First-principles data

rhombohedral S2 Sb2 Se1 [R-3m] | rev-vdW-DF2 | lowest optical phonon at the zone centre (negative if imaginary) 57.08 cm⁻¹